Computed values

Task: estimate the r²SCAN+rVV10 result for Ag2HfI6 in Fdd2.
Answer: volume 36.2 Å³/atom